r²SCAN+rVV10 gives Y<sub>6</sub>C<sub>2</sub>I<sub>7</sub> in #12 a density of 5.46 g/cm³, an energy above competing phases of -9 meV/atom, a cohesive energy of 4.75 eV/atom and a states at Fermi level of 0.26 per eV per atom.
r²SCAN gives RuOsTe<sub>4</sub> in #14 an energy of formation of -0.26 eV per atom.
r²SCAN+U gives Mn<sub>2</sub>Fe<sub>5</sub>O<sub>12</sub> in #1 a largest atomic moment of 3.93 μB, a magnetisation of 0.00 T and a lead of parallel spins over the best other order of -138 meV per magnetic atom.
PBE predicts that TiIrP in #216 has an energy of formation of -0.92 eV per atom.
derived from G0W0 from HSE06 predicts that NaBa<sub>2</sub>VO<sub>4</sub>(O<sub>2</sub>) in #140 has a widening of HSE06's gap by G0W0 of 1.27 eV.
r²SCAN predicts that Sc2Ti2MnPt5 in Cmcm has a density of 11.99 g/cm³, an energy above competing phases of 59 meV/atom, a cohesive energy of 5.94 eV/atom and a states at Fermi level of 0.52 per eV per atom.
r²SCAN+U gives Nd<sub>2</sub>FeAlO<sub>6</sub> in #11 a volume of 11.3 Å³ per atom.
rev-vdW-DF2 gives TaSCl<sub>2</sub> in #12 a volume of 22.7 Å³ per atom.